DFT results

DFT (PBE) predicts that HfZr3O8 [Pmmm] (remark: doubtful) has an effective mass of electrons of 0.81 mₑ.
DFT-LDA predicts that ScSb₃Se₄Te₂ [R3m] (uniaxially strained by +2% along [0001]) (remark: doubtful: the gap is so narrow that the bands may be inverted) has an effective mass of electrons of 0.15 mₑ.
r2SCAN meta-GGA predicts that SnGeSi2O8 [Imm2] (-2% biaxial strain in the (010) plane) has an effective mass of electrons of 0.35 mₑ.
GLLB-SC predicts that Tl₃AsS₃ [R3m] (under 1.5 GPa) has an effective mass of electrons of 0.33 mₑ.
DFT (PBE) predicts that ordered In₀.₂₅Ga₀.₅Al₀.₂₅P [Cm] (remark: doubtful) has an effective mass of electrons of 0.12 mₑ.
PBE+D3(BJ) gives HfSnS₂Se₂ [P3m1] an effective mass of electrons of 0.41 mₑ.
SCAN predicts that AlBiFe₂O₆ [R3] has an effective mass of electrons of 1.72 mₑ.
DFT (PBEsol) gives Ta2O5 [Pmmn] (-1% biaxial strain in the (010) plane) an effective mass of electrons of 0.40 mₑ.
r2SCAN meta-GGA predicts that TaNS [C2/m] has an effective mass of electrons of 1.26 mₑ.
optB86b-vdW predicts that MgCd2SnO4 [Amm2] (-1% uniaxial strain along [010]) has an effective mass of electrons of 0.34 mₑ.
revTPSS gives Al₃AsSb₂ [P3m1] ((101̄0) in-plane biaxial strain of -3%) an effective mass of electrons of 0.14 mₑ.
DFT (PBE) gives Tl₂As₂TiS₆ [P3̄] (remark: doubtful) an effective mass of electrons of 1.00 mₑ.
DFT (PBE) predicts that ordered KTa₀.₅Nb₀.₅O₃ [P4mm] ((001) in-plane biaxial strain of -2%) (remark: doubtful) has an effective mass of electrons of 0.43 mₑ.
r2SCAN+D3(BJ)-ATM predicts that Sc2TaNbO8 [I-4] (-1% biaxial strain in the (001) plane) has an effective mass of electrons of 2.49 mₑ.
r2SCAN meta-GGA predicts that ordered W₀.₇₅Mo₀.₂₅O₃ [I4mm] (uniaxially strained by +1.6% along [001]) (remark: doubtful) has an effective mass of electrons of 0.27 mₑ.
DFT (PBE) predicts that ordered LuGa₀.₅Al₀.₅O₃ [R3] has an effective mass of electrons of 0.35 mₑ.
PBE+D3(BJ) predicts that SbSI [Pnma] has an effective mass of electrons of 0.33 mₑ.
WC gives BaSnGe₃O₉ [P6̄c2] (under 16 GPa) an effective mass of electrons of 0.44 mₑ.
r2SCAN meta-GGA predicts that Cd₃MnTe₄ [Pmm2] has an effective mass of electrons of 0.15 mₑ.
DFT-LDA predicts that a 2D sheet of ZrPtS₂Se₂ (biaxial in-plane strain ε = -0.75%) has an effective mass of electrons of 0.40 mₑ.
revPBE predicts that a 2D sheet of GeBiSbTe₄ (remark: doubtful: the gap is so narrow that the bands may be inverted) has an effective mass of electrons of 0.10 mₑ.
AM05 gives ordered LiTa₀.₅Nb₀.₅O₃ [R3] ((0001) in-plane biaxial strain of +0.8%) an effective mass of electrons of 1.21 mₑ.
LAK gives Ba₃HfSn₂O₉ [P4/mmm] an effective mass of electrons of 0.29 mₑ.
BLYP gives ordered Hf₀.₅Zr₀.₂₅Ti₀.₂₅O₂ [R3m] an effective mass of electrons of 2.40 mₑ.